formula & space group & case & method & remark & result \\
\hline
Au1 Ba4 Sr1 & P2$_1$/m, No. 11 & - & r2SCAN+D4+SOC & - & calculated VBM–CBM gap 0.00 eV \\
Ag3 S1 Se3 Ta1 & R3m, No. 160 & neutral vacancy on the Ag sublattice (V$_{Ag}$), 32-atom cell, from the pure elements & PET-MAD-S 1.6 (machine-learned potential) & - & formation enthalpy 0.73 eV \\
Ag1 Co2 Sb4 & C2/m, No. 12 & - & DFT-PBEsol & - & D(E) averaged from about 0.4 eV below to about 0.4 eV above E$_F$ 0.511 states/eV per atom \\
lanthanum zirconate pyrochlore & - & - & HSE12 & - & calculated max. energy gap near E$_F$ 6.173 eV; calculated occupied-unoccupied gap 6.173 eV \\
Al1 La2 Si1 & Amm2, No. 38 & - & PET-OMAD-S (machine-learned potential) & - & volume per atom 26.5 A^3/atom \\
GaAl4AsSb4 & Imm2 & (010) surface, 10.7 Å film & r2SCAN+rVV10 & - & valence band maximum below the vacuum level 5.07 eV \\
Li2 Mn1 Se4 Sn1 & I$\bar{4}$, No. 82 & Cr incorporated on the Mn sublattice (Cr$_{Mn}$), 1 in 4 & DFT-PBEsol & - & calculated occupied-unoccupied gap 0.103 eV \\
HfNbZn2 & P4/mmm & Ta substituting for Hf, 1 in 8 & DFT-r2SCAN & - & lattice constant a 4.122 Å; c-axis length 3.913 Å; avg. dopant–NN distance (12 neighbors) 2.836 Å; change in average atomic volume -0.732 % \\
Cu5 Ge1 Pt4(100) slab & P$\bar{1}$, No. 2 & 8.5 Å film & DFT-r2SCAN & - & D(E) averaged from about 0.2 eV below to about 0.2 eV above E$_F$ 0.374 states/eV per atom \\
In1 Sc2 Zr1 & - & thin (100)-oriented layer, about 13 Å thick ({110} on the underlying tetragonal axes) & DFT-PBEsol & - & D(E) averaged from about 0.2 eV below to about 0.2 eV above E$_F$ 1.511 states/eV per atom \\
Ru3 Sc1 Ti2(110) slab & P4/mmm, No. 123 & 8.7 Å film & DFT-r2SCAN & - & nearest-neighbor distance averaged over all atoms 2.580 Å; film thickness measured between the outermost atomic centers 6.923 Å; minimum interatomic distance 2.527 Å \\
Al4 V2 Y1 & I4/mmm, No. 139 & - & PET-OMat-S (machine-learned potential) & without LO-TO splitting & highest optical phonon frequency at Γ 338 cm⁻¹ \\
MnAt2 & C2/m & neutral Mn-on-At antisite, 36-atom cell & r2SCAN+rVV10 & - & net μ$_{spin}$ per cell 4 μ_B; max. atomic spin moment m$_s$ 4.643 μ_B \\
SrPO3F & P21/c & (001) surface, 10.3 Å film & DFT-r2SCAN & - & E$_{surf}$ 0.38 J m⁻² \\
Ir2 Si1 & Fm$\bar{3}$m, No. 225 & As incorporated on the Si sublattice (As$_{Si}$), 1 in 8 & r2SCAN+SOC & - & D(E) averaged from about 0.4 eV below to about 0.4 eV above E$_F$ 0.704 states/eV per atom \\
chalcopyrite cadmium tin phosphide & I$\bar{4}$2d, No. 122 & Pt incorporated on the Sn sublattice (Pt$_{Sn}$), 1 in 8 & GAM & - & substitutional energy 1.24 eV \\